Computed values

compound	symmetry	system	functional	remark	result
rhombohedral In7GaP4As4	R3m	neutral phosphorus monovacancy (site 1 of 4), calculated in a cell of 48 atoms	r2SCAN	doubtful	net spin magnetization integrated over the cell 0.977 μ_B
tetragonal TaVGe(100) slab	P4/nmm	7.1 Å thick film	PBEsol	-	work function Φ 4.39 eV
monoclinic LaAuS2(010) slab	C2/m	9.2 Å thick film	PBEsol+D3(BJ)	doubtful: it includes the strain energy of another functional's geometry	specific surface energy 0.81 J m-2
AgCu19	P-1	-	HSE06	-	N(E) within ~0.4 eV of E_F 0.223 states/eV per atom
tetragonal Mg2Rh	I4/mcm	silver-on-magnesium substitution, site fraction 1/16	HSE06	-	N(E) within ~0.4 eV of E_F 0.272 states/eV per atom
V2WSi2	-	thin film exposing the (100) face, thickness: approx. 10 Å, indexing: ordered cell, substitution: Mo for outermost V	PBEsol	-	work function Φ 4.72 eV
monoclinic Ca2Rh2SiGeN2	P2_1/m	-	r2SCAN	-	heat of formation -1.01 eV per atom
hexagonal Mg15Bi	P-6m2	neutral magnesium monovacancy (site 4 of 5), calculated in a cell of 32 atoms	mBEEF	-	N(E) within ~0.4 eV of E_F 0.405 states/eV per atom
monoclinic SrMnF5	C2/c	cadmium-on-manganese substitution, site fraction 1/4	PBEsol	not the ground state	computed HOMO-LUMO energy gap ΔE_HL 0.253 eV
tetragonal AgGa2AsSe2	I-4m2	tin-on-gallium substitution, site fraction 1/10	r2SCAN	-	substitution energy E_sub 1.33 eV
cubic MgInCl3	Pm-3m	neutral chlorine monovacancy, calculated in a cell of 40 atoms	r2SCAN	-	mean radial shift ⟨Δr⟩ of the defect's first neighbours (negative if inward) 0.100 angstrom; greatest distance moved by any host atom 0.244 angstrom
cubic MgAuSb	F-43m	-	LDA	-	N(E) within ~0.2 eV of E_F 0.189 states/eV per atom; average Fermi velocity 7.175 10⁵ m/s